{"compound": "Al(acac)3 adsorbed on α-cristobalite SiO2(101) with 4.9 single silanols per nm²", "system": "coverage 0.61 per nm², intact", "method": "ωB97M-V//r²SCAN+rVV10", "remark": "the same calculation in r2SCAN+rVV10 missed its lab check", "adsorption energy, negative when adsorption is favourable [eV]": -1.53}